compound  symmetry  case  experiment  functional  remark  result
ordered Ba0.5Ca0.5ThO3  P-3m1  -  -  r²SCAN  -  density 7.37 g/cm³; cohesive energy 6.78 eV/atom
CoRh3  Pm-3m  -  -  r²SCAN  -  largest atomic moment 2.30 μB; magnetisation 0.83 T; size of the spin polarisation at Fermi level 40 %; lead of parallel spins over the best other order 81 meV per magnetic atom
Rb2S  P6_3/mmc  -  Rb2S (Fm-3m): density 2.913 g/cm³  HSE06+D3  -  calculated least direct gap 3.05 eV; calculated band gap with spin-orbit coupling 3.00 eV; density 3.12 g/cm³; energy above competing phases 205 meV/atom
ordered Mg2.8125Cd0.1875N2  R3  -  -  r²SCAN, without spin-orbit coupling, averaged at 300 K, over all directions  -  mean hole mass 9.41 mₑ
Li4Mg24Zn8Hf3O40  P1  -  -  r²SCAN  -  density 5.04 g/cm³
Ba2AlSbS2  Pnma  -  -  HSE  -  calculated least direct gap 1.74 eV; calculated band gap with spin-orbit coupling 1.66 eV; density 4.39 g/cm³; energy above competing phases 5 meV/atom
rutile SnO2  P4_2/mnm  -  band gap 3.6 eV (n-type), density 6.95 g/cm³ (cassiterite, single crystal)  HSE  -  calculated least direct gap 2.93 eV; density 6.94 g/cm³; energy above competing phases -458 meV/atom
InGa3Se5  P1  -  -  HSE  -  calculated band gap 2.64 eV
La4N2S3  Pnnm  -  -  r²SCAN  -  electronic permittivity by r2SCAN 6.33
ordered Cs1.5Rb1.5In3Sb2Te4  P-1  -  -  r²SCAN+rVV10  -  energy of formation -0.72 eV per atom
Mg2NiF6  P4_2/mnm  (110) surface  -  r²SCAN  -  adsorption energy of CO by the try's functional -0.87 eV; length of the adsorbed CO's bond 1.120 Å
ZrCrSi  P4/nmm  -  -  r²SCAN  -  energy of formation -0.66 eV per atom
Mn2Co  I4/mmm  -  -  r²SCAN  -  energy of formation -0.23 eV per atom
CdAlSbTe  Pmn2_1  Zr_Al defect  -  the study of a defect in HSE06 (with r²SCAN+rVV10's lattice and size correction)  -  Zr's donor level below the conduction-band bottom, by HSE06 0.71 eV; defect's deepest level by HSE06, from the nearer band edge 0.71 eV
Ba3LaPd4  P21/m  -  -  r²SCAN  -  energy of formation -0.64 eV per atom
CuGeB6  Cmce  (100) surface  -  r²SCAN  may be polar  surface energy 1.96 J/m²
ZrGa2  P6_3/mmc  (10-10) surface  -  r²SCAN  -  surface energy 1.51 J/m²
Fe2W2MoO12  C2/c  -  -  r²SCAN+U  -  capacity on filling it with Li 35 mAh/g
Bi12RhTa2ReO28  P1  (100) surface  -  r²SCAN  may be polar  surface energy 0.65 J/m²
NaZr2S3  P-3m1  (01-12) surface  -  r²SCAN  -  work function 3.12 eV
SrCaCuScO3S  P4/nmm  -  -  r²SCAN  -  net moment 0.00 μB per atom
Cs3TaP8  I4/mcm  -  -  vdW-DF-cx  -  net moment 0.00 μB per atom
Ir2AgP2Cl  I4/mmm  -  -  r²SCAN  -  volume 19.4 Å³ per atom
Ba2MgPt2Cu  P-4m2  -  -  GGA-PBEsol  -  volume 24.0 Å³ per atom
Pd6PbTe  Fm-3m  -  -  r²SCAN  -  bulk modulus 142 GPa
KHf12B16Bi7  P3m1  -  -  r²SCAN+rVV10  -  mean surface energy of the equilibrium shape 0.59 J/m²; share of the equilibrium shape on its main form of face 76 %; flatness of the equilibrium shape 6.56; elongation of the equilibrium shape 1; sphericity of the equilibrium shape 0.55; formation energy of a 5 nm particle -0.642 eV per atom
VS  P4_2/mcm  -  VS (phase not stated): formation enthalpy -188 kJ/mol (298 K)  r²SCAN+rVV10  -  energy of formation -1.19 eV per atom
LaBO3  C2/c  -  -  r²SCAN+rVV10  -  net moment 0.00 μB per atom
PtSiS  Pca2_1  -  -  the study of doping limits (r²SCAN+rVV10, against HSE06's band edges)  -  p-type doping limit above the valence-band top -0.36 eV; n-type doping limit below the conduction-band bottom -0.73 eV; higher doping limit -0.36 eV
K16Hg5Te8  P4/mmm  -  -  HSE  -  calculated band gap 1.44 eV
Sr7Sc16TeSe32  P-1  -  -  HSEsol  -  density 4.44 g/cm³; energy above competing phases 49 meV/atom
LuTaOs2  Fm-3m  -  -  r²SCAN+rVV10  -  shear modulus 120 GPa; Young's modulus 308 GPa